Calculated properties

| Crystal | Case | Method | Remark | ⁷⁵As isotropic hfcc [MHz] | ⁷⁵As anisotropic HFCC (A∥ − A_iso)/2 [MHz] |
|---|---|---|---|---|---|
| zinc-blende GaAs | point defect W_i, charge +2, spin 1, about C3v symmetry, nucleus: As with 4 Ga at 2.38 to 2.47 Å, 5.07 Å from the atom with the most spin, mean of 3 alike | DD-PBE0 on HSE06 geometries | the isotropic part lacks core polarization | 15.5 | 4.06 |